Computed values

- hydroxylated monoclinic HfO2(-111), with 2.3 terminal OH, 2.3 bridging OH and 2.3 H2O per nm², one impact of a neutral 50 eV Ar atom, normal incidence, impact parameters 1.16 Å to H (0.2 Å above the surface) and 1.18 Å to O (0.3 Å below), slab at 0 K, depth measured from the topmost host atom, positive inward: r²SCAN molecular dynamics (remark: the total energy wasn't well conserved; one trajectory, not a mean) ΔE_pot at 176.5 fs 18.34 eV, ΔE_pot at 216.6 fs 18.73 eV, ΔE_pot at 298.3 fs 17.69 eV